When ordered CaIn0.8Al0.2 (P4/mmm) (cell parameters taken from Ca5Mg4Al) is calculated with PET-OMAD-S (machine-learned potential), the Voigt–Reuss–Hill shear modulus is 15.25 GPa, the Hill Young's modulus EH is 38.32 GPa, the elastic stiffness constant C11 is 34.67 GPa, the elastic stiffness constant C12 is 20.38 GPa, the elastic stiffness constant C13 is 23.30 GPa and the elastic stiffness constant C33 is 32.21 GPa. When Ru3Ir2Co2 (R-3m) is calculated with MACE-MPA-0 (machine-learned potential), the Voigt–Reuss–Hill shear modulus is 162.9 GPa, the Hill Young's modulus EH is 410.4 GPa, the elastic stiffness constant C11 is 582.3 GPa, the elastic stiffness constant C12 is 203.9 GPa, the elastic stiffness constant C13 is 137.4 GPa and the elastic stiffness constant C33 is 467.7 GPa. When carborundum (I-4) is calculated with r2SCAN meta-GGA, the Voigt–Reuss–Hill shear modulus is 164.5 GPa, the Hill Young's modulus EH is 386.6 GPa, the elastic stiffness constant C11 is 385.4 GPa, the elastic stiffness constant C12 is 79.64 GPa and the elastic stiffness constant C13 is 114.8 GPa. Experiment gives SiC (alpha, P63mc) a Young's modulus of 448 GPa (293 K). Experiment gives SiC (phase not stated) a shear modulus of 174 GPa. When FeNi2Al4 (I4/mmm) is calculated with MACE-MPA-0 (machine-learned potential), the Voigt–Reuss–Hill shear modulus is 78.71 GPa, the Hill Young's modulus EH is 198.8 GPa, the elastic stiffness constant C11 is 232.2 GPa, the elastic stiffness constant C12 is 79.90 GPa, the elastic stiffness constant C13 is 111.5 GPa and the elastic stiffness constant C33 is 187.8 GPa.